First-principles data

surface-hydroxylated (0001) α-Al2O3 (areal density of bridging OH = 15.3 nm⁻²), Cl atom (bonded to Al; accepting 2 H bonds from O) of intact adsorbed AlMe2Cl, adsorbate coverage of 0.73 per nm²; HSE06 ΔSCF on r2SCAN+rVV10 geometries (remark: its lab check passed, but had no case like this); Cl 2p3/2 XPS peak position on a binding-energy scale zeroed at the adsorbate-free surface's vacuum level and calibrated with one measured line 202.69 eV
amorphous SiO2 with a surface OH density of 4.1 nm⁻², Cl atom (in Cl2HOSi; bonded to Si; one of 2 alike) of the adsorbed product of the step O-SiCl3* + H2O → O-SiCl2(OH)* + HCl (earlier: SiCl4 binds at O-H and loses Cl as HCl), adsorbate coverage of 0.69 per nm²; HSE06 ΔSCF on r2SCAN+rVV10 geometries (remark: its lab check passed, but had no case like this; one small patch, and a learned potential made the glass; the surface is metastable, as it has a lower form; the product may have lower forms); Cl 2p3/2 XPS peak position on a binding-energy scale zeroed at the adsorbate-free surface's vacuum level and calibrated with one measured line 205.94 eV
hydroxylated (-111) face of monoclinic-phase HfO2 bearing 2.3 terminal and 2.3 bridging OH groups per square nanometer, Cl atom (in Cl4Mo; bonded to Mo, and to Hf of the surface; Cl-Mo 2.61 Å, Cl-surface Hf 2.57 Å) of the adsorbed product of the step O-H* + MoCl5 → O-MoCl4* + HCl, adsorbate coverage of 0.76 per nm²; PBEsol ΔSCF on r2SCAN+rVV10 geometries (remark: its lab check passed, but had no case like this; the product may have lower forms); Cl 2p3/2 XPS peak position on a binding-energy scale zeroed at the adsorbate-free surface's vacuum level and calibrated with one measured line 203.42 eV
clean RuAl(110), Cl atom (in Cl4Mo; bonded to Mo, and to Ru of the surface; one of 2 alike) of reacted MoCl5 (split into Cl4Mo (on Al and Ru) and Cl (on Al and Ru)), adsorbate coverage of 1.00 per nm²; RPBE ΔSCF on r2SCAN+rVV10 geometries (remark: its lab check passed, but had no case like this; other products may be lower); binding energy of the Cl 2p3/2 photoemission line (zero at the Fermi level, calibrated using one measured line) 198.56 eV